Simulation summary

compound & symmetry & system & functional & remark & result \\
\hline
V4C3 & Cmmm & - & r2SCAN+SOC & - & calculated band gap 0.00 eV \\
TiNiAl4 & Amm2 & - & HISS & - & average DOS within approximately ±0.2 eV of the Fermi level 0.351 states/eV per atom \\
InAl2P2As & Imm2 & - & PET-OMAD-S (machine-learned potential) & without LO-TO splitting & highest optical phonon frequency at Γ 426 1/cm \\
CoNi2Ga & P4/mmm & - & WC & - & magnetization M 0.49 μB/atom \\
KHI2 & R-3m & - & optPBE-vdW & - & CBM effective mass 0.45 m0 \\
MoNi2Zn & P4/mmm & - & vdW-DF-cx & - & formation energy from the elements -0.19 eV/atom \\
CaSnP2 & I-42d & - & HSE06 hybrid DFT & without LO-TO splitting & highest optical phonon frequency at Γ 360 1/cm \\
Sc3ZnO & P63/m & - & MACE-MPA-0 (machine-learned potential) & without LO-TO splitting & highest optical phonon frequency at Γ 572 1/cm \\
SrMg2As2 & P-3m1 & uniaxial [0001] strain of +4.5% & TASK & - & calculated band gap 2.48 eV \\
Ta2Mo3W & Cmmm & - & DFT-LDA & doubtful: it includes the strain energy of another functional's geometry & formation energy from the elements -0.14 eV/atom \\
ScMo5 & C2/m & (001) in-plane biaxial strain of +0.75% & GGA-PBEsol & - & calculated band gap 0.00 eV \\
Pr2AlNiO6 & R-3 & - & GGA-PBEsol & - & largest atomic spin magnetic moment 1.591 Bohr magnetons \\